1. LaAlPAs (space group P4̄m2): PET-OMAD-S (machine-learned potential) formation energy -0.59 eV/atom
2. Mg₂Cd₄TeSSe₄ (space group C2/m): WC (remark: doubtful: it includes the strain energy of another functional's geometry) formation energy -0.69 eV/atom
3. Zn7S2Se3Te2 (space group R3m): WC (remark: doubtful: it includes the strain energy of another functional's geometry) formation energy -0.53 eV/atom
4. In₂AlPSb₂ (space group I4̄m2): DFT-r2SCAN formation energy -0.26 eV/atom
5. Ca2IrO3 (space group Immm): SevenNet-0 (machine-learned potential) formation energy -2.02 eV/atom
6. Ag₂CdSiSe₂S₂ (space group Pc): DFT-PBEsol formation energy -0.40 eV/atom
7. NaRbSeO₄ (space group I4̄): DFT-HSE06 formation energy -1.42 eV/atom
8. Y₄NS₃ (space group I4/mmm): r²SCAN+SOC formation energy -2.12 eV/atom
9. Sc₂Co₂Al (space group Immm): DFT-HSE06 formation energy -0.24 eV/atom
10. Sr₂Ag₄Ga₂SnSi (space group C2): DFT-r2SCAN formation energy -0.30 eV/atom
11. CaY₃ (space group P6̄m2): DFT-HSE06 (remark: doubtful: it includes the strain energy of another functional's geometry) formation energy 0.05 eV/atom
12. Ti₂W₂Ru (space group I4/mmm): mBEEF formation energy -0.42 eV/atom
13. Nb₃HfCN₃ (space group I4mm): DFT-PBEsol formation energy -1.21 eV/atom
14. HgPb₃STe₃ (space group R3m): PET-OMAD-S+D3(BJ) (machine-learned potential) formation energy -0.08 eV/atom
15. Li₂GeF₆ (space group P3̄1m): SevenNet-0+D3(BJ) (machine-learned potential) formation energy -2.73 eV/atom
16. HgZn₃Te₂S₂ (space group Cm): WC formation energy -0.43 eV/atom
17. PdAg₄Sn (space group C2/m): AM05 formation energy -0.10 eV/atom
18. SrCaBi₂O₆ (space group R3): DFT-r2SCAN formation energy -2.01 eV/atom
19. Ti₂Mo (space group I4/mmm): vdW-DF-cx (remark: doubtful: it includes the strain energy of another functional's geometry) formation energy -0.06 eV/atom
20. Ca₂BiIO₆ (space group R3): DFT-HSE06 (remark: doubtful: two programs disagree under PBEsol) formation energy -1.57 eV/atom
21. SrZn2Y (space group Fm-3m): WC formation energy -0.13 eV/atom
22. Ir₅Ru₃ (space group P4/mmm): DFT (LDA) (remark: doubtful: it includes the strain energy of another functional's geometry) formation energy -0.03 eV/atom
23. Hg₂Ag₃ (space group C2/m): DFT-PBEsol formation energy 0.00 eV/atom
24. HfZrRuZn (space group I4/mmm): DFT-PBEsol formation energy -0.45 eV/atom